{"formula": "CuCdHgAs2O8", "sg": "P1", "xc": "DFT-PBEsol", "harmonic mean of the directional hole effective masses [mₑ]": 2.458, "Hill shear modulus [GPa]": 20.03, "Young's modulus (Voigt–Reuss–Hill average) [GPa]": 53.83, "Γ-point frequency of the computational cell's topmost phonon branch [cm⁻¹]": 817.9, "highest spin magnetic moment among all atomic sites [μ_B]": 0.606, "Poisson's ratio νH in the Hill approximation": 0.344}
{"formula": "monoclinic SrH4O2Br2", "sg": "C2/m", "xc": "MS0", "remark": "doubtful", "harmonic mean of the directional hole effective masses [mₑ]": 2.369}
{"formula": "MgCd3SeTe2S", "sg": "Pm", "xc": "BEEF-vdW", "harmonic mean of the directional hole effective masses [mₑ]": 0.246, "Γ-point frequency of the computational cell's topmost phonon branch [cm⁻¹]": 315.0, "enthalpy of mixing ΔH_mix from the Amm2 end members MgCd3SeTe3 and MgCd3SeS3 [meV atom⁻¹]": 27.59}
{"formula": "Zn3SnSe4", "sg": "I-42m", "xc": "DFT-PBEsol", "harmonic mean of the directional hole effective masses [mₑ]": 0.609}
{"formula": "BaSrPdPtH8", "sg": "Cm", "xc": "DFT-PBEsol", "harmonic mean of the directional hole effective masses [mₑ]": 0.483, "Hill shear modulus [GPa]": 16.81, "Young's modulus (Voigt–Reuss–Hill average) [GPa]": 44.06, "Γ-point frequency of the computational cell's topmost phonon branch [cm⁻¹]": 2082, "enthalpy of mixing ΔH_mix from the C2/m end members Ba2PdPtH8 and Sr2PdPtH8 [meV atom⁻¹]": 1.600, "Poisson's ratio νH in the Hill approximation": 0.311}
{"formula": "orthorhombic HfSi2GeO8", "sg": "Cmm2", "xc": "DFT-PBEsol", "harmonic mean of the directional hole effective masses [mₑ]": 1.659, "Hill shear modulus [GPa]": 147.8, "Young's modulus (Voigt–Reuss–Hill average) [GPa]": 371.1, "Poisson's ratio νH in the Hill approximation": 0.255, "polycrystalline longitudinal sound velocity [km s⁻¹]": 8.354}
{"formula": "trigonal LiCaYF6", "sg": "P3", "xc": "DFT-PBEsol", "remark": "doubtful", "harmonic mean of the directional hole effective masses [mₑ]": 1.789}
{"formula": "monoclinic NaAg2TiF7", "sg": "Cm", "xc": "DFT (r2SCAN)", "remark": "doubtful", "harmonic mean of the directional hole effective masses [mₑ]": 4.520}
{"formula": "monoclinic PtBr3I", "sg": "C2/m", "xc": "r²SCAN+D3(BJ)", "harmonic mean of the directional hole effective masses [mₑ]": 1.571, "Hill shear modulus [GPa]": 12.50, "Young's modulus (Voigt–Reuss–Hill average) [GPa]": 32.35, "Γ-point frequency of the computational cell's topmost phonon branch [cm⁻¹]": 221.2, "Poisson's ratio νH in the Hill approximation": 0.294}
{"formula": "monoclinic GaAl4As5", "sg": "Cm", "xc": "DFT (r2SCAN)", "harmonic mean of the directional hole effective masses [mₑ]": 0.240}
{"formula": "NaHSe", "sg": "Ama2", "xc": "DFT-PBEsol", "remark": "doubtful", "harmonic mean of the directional hole effective masses [mₑ]": 1.403}
{"formula": "tetragonal Li2GaBS4", "sg": "I-4", "xc": "DFT-PBEsol", "harmonic mean of the directional hole effective masses [mₑ]": 0.556, "Hill shear modulus [GPa]": 27.36, "Young's modulus (Voigt–Reuss–Hill average) [GPa]": 70.78, "C11 [GPa]": 91.64, "C12 [GPa]": 29.87}
{"formula": "orthorhombic Ba4BiCl5", "sg": "Immm", "xc": "DFT (r2SCAN)", "harmonic mean of the directional hole effective masses [mₑ]": 0.604}
{"formula": "HgYOSe", "sg": "C2", "xc": "TM", "remark": "doubtful", "harmonic mean of the directional hole effective masses [mₑ]": 0.761}
{"formula": "tetragonal Ba2SrHf2O7", "sg": "I4/mmm", "xc": "HLE16", "remark": "doubtful", "harmonic mean of the directional hole effective masses [mₑ]": 1.984}
{"formula": "tetragonal Ga2AlBN4", "sg": "P-42m", "xc": "DFT (r2SCAN)", "harmonic mean of the directional hole effective masses [mₑ]": 0.601, "Hill shear modulus [GPa]": 151.0, "Young's modulus (Voigt–Reuss–Hill average) [GPa]": 372.8, "C11 [GPa]": 374.1, "C12 [GPa]": 162.4}
{"formula": "triclinic AlPO2S2", "sg": "P1", "xc": "DFT-PBEsol", "harmonic mean of the directional hole effective masses [mₑ]": 1.271, "Hill shear modulus [GPa]": 19.70, "Young's modulus (Voigt–Reuss–Hill average) [GPa]": 47.12, "Poisson's ratio νH in the Hill approximation": 0.196, "polycrystalline longitudinal sound velocity [km s⁻¹]": 4.815}
{"formula": "monoclinic La3HF2Cl6", "sg": "Cm", "xc": "rVV10", "remark": "doubtful", "harmonic mean of the directional hole effective masses [mₑ]": 4.239}
{"formula": "Rb4SSe", "sg": "R-3m", "xc": "DFT (r2SCAN)", "remark": "doubtful", "harmonic mean of the directional hole effective masses [mₑ]": 2.948}
{"formula": "rhombohedral Sr3W2O9", "sg": "R-3m", "xc": "DFT-PBEsol", "remark": "doubtful", "harmonic mean of the directional hole effective masses [mₑ]": 1.426}
{"formula": "triclinic CuAuCdGeS3Te", "sg": "P1", "xc": "hybrid DFT (HSE06)", "harmonic mean of the directional hole effective masses [mₑ]": 0.592}
{"formula": "monoclinic KRbLaYTe3S", "sg": "Pm", "xc": "DFT (LDA)", "harmonic mean of the directional hole effective masses [mₑ]": 0.386, "enthalpy of mixing ΔH_mix from the P2/m end members KRbLaYTe4 and KRbLaYS4 [meV atom⁻¹]": 11.98}
{"formula": "cubic NbRhGe", "sg": "F-43m", "xc": "DFT-PBEsol", "harmonic mean of the directional hole effective masses [mₑ]": 0.403, "Hill shear modulus [GPa]": 74.76, "Young's modulus (Voigt–Reuss–Hill average) [GPa]": 198.5, "C11 [GPa]": 265.1, "C12 [GPa]": 155.2}
{"formula": "orthorhombic Ag2HfSe3", "sg": "Imm2", "xc": "DFT (LDA)", "remark": "doubtful", "harmonic mean of the directional hole effective masses [mₑ]": 0.417}